Relaxed structures from a DFT study of the reaction SiHI2* → SiI2* + H* on Si-terminated Mo3Si(110) precovered with 14.8 N per nm²

They can include metastable forms and reference structures, such as a clean host or a free molecule. Learned potentials proposed many of the starting structures, and made any amorphous part.

A slab (Mo48N20Si24), relaxed in rev-vdW-DF2 with the first 32 atoms held:
92
Lattice="11.9807 0 0 -3.9936 11.2955 0 0 0 25" pbc="T T F"
Si 5.99 0 6
Si 9.984 1.412 6
Si 1.997 2.824 6
Si 5.99 4.236 6
Si -1.997 5.648 6
Si 1.997 7.06 6
Si 5.99 8.472 6
Si -1.997 9.884 6
Mo 0.499 0.706 6.865
Mo 3.494 0.706 6.865
Mo -0.499 3.53 6.865
Mo 8.486 3.53 6.865
Mo 4.493 6.354 6.865
Mo 7.488 6.354 6.865
Mo 0.499 9.178 6.865
Mo 3.494 9.178 6.865
Mo 7.987 0.706 7.729
Mo 5.99 2.118 7.729
Mo 3.994 3.53 7.729
Mo 1.997 4.942 7.729
Mo 0 6.354 7.729
Mo -1.997 7.766 7.729
Mo 7.987 9.178 7.729
Mo 5.99 10.589 7.729
Mo 1.498 2.118 8.594
Mo 10.483 2.118 8.594
Mo 6.489 4.942 8.594
Mo 9.485 4.942 8.594
Mo 2.496 7.766 8.594
Mo 5.491 7.766 8.594
Mo -1.498 10.589 8.594
Mo 1.498 10.589 8.594
Si 11.95 0.023 9.358
Si 3.989 1.411 9.395
Si 8.013 2.767 9.433
Si 0.011 4.246 9.387
Si 7.93 7.072 9.373
Si 0.038 8.457 9.428
Si 4.024 9.88 9.386
Si 3.969 5.649 9.463
Mo 5.448 3.421 10.307
Mo -2.531 8.976 10.313
Mo 1.473 6.239 10.379
Mo 9.525 0.528 10.502
Mo 6.606 0.731 10.474
Mo 2.573 3.568 10.482
Mo -1.446 6.446 10.502
Mo 6.682 9.325 10.502
Mo 1.925 0.653 10.96
Mo -0.031 2.246 11.043
Mo 7.86 4.982 10.968
Mo -0.155 10.596 11.004
Mo 9.935 3.56 11.064
Mo 5.923 6.28 11.13
Mo 4.018 7.952 11.14
Mo 2.015 9.276 11.152
N 8.127 0.571 11.918
N 0.13 6.243 11.878
N 9.524 5.554 12.039
N 8.209 9.285 11.966
N 5.413 0.029 12.137
Mo 7.533 2.508 12.136
Mo 4.711 2.046 12.209
Mo 3.534 5.16 12.15
Mo -0.505 8.164 12.203
Mo 7.236 11.06 12.572
Si -2.164 9.995 12.745
N 3.116 3.191 12.786
Si 1.819 2.024 12.938
Mo 8.274 7.394 12.906
N 1.323 8.685 13.143
N 1.278 0.283 13.194
N 9.412 3.101 13.219
N 5.289 5.689 13.247
Si 2.531 7.436 13.163
Mo 4.206 10.304 13.213
Si 10.77 2.051 13.29
N 0.356 2.905 13.292
Mo 0.544 4.939 13.273
Si 6.684 4.649 13.434
Si 5.557 7.394 13.382
N 6.176 2.961 13.467
N 4.072 8.229 13.489
N -1.927 8.399 13.488
Si 9.483 4.809 13.67
N 2.187 5.847 13.727
Si 1.322 10.435 13.769
N 5.924 10.706 13.817
N 7.009 7.916 14.059
N -0.908 5.2 14.274
N 8.003 5.361 14.264
N 2.969 10.69 14.423
